* amorphous SiOₓ with x = 1.75 (modelled as Si40O70), reaction Si-Si + HBr → Si-Br + H-Si of one molecule with one Si-Si bond, at one 2.32 Å bond picked as typical, with the attacked Si bonded to 3 O and 1 Si, and the leaving Si to 2 O and 2 Si at angles of 106°, 106° and 117° to the bond: rev-vdW-DF2 on r2SCAN+rVV10 geometries (remark: the same calculation in r2SCAN+rVV10 missed its lab check on reaction energies; the glass is a bond-switching model; other bonds change too) overall reaction energy from the free gas molecule and guest-free glass to the product (negative if downhill) 2.22 eV
* amorphous ternary oxide containing gallium and zinc in a mole ratio of 1 to 2, O atom (bonded to 2 Ga and 1 Zn at 1.84 to 2.02 Å), undefected host, quenched structure no. 7: r2SCAN with semicore states (remark: such values missed their lab check; a learned potential made the glass) NQCC C_Q for ¹⁷O 4.64 MHz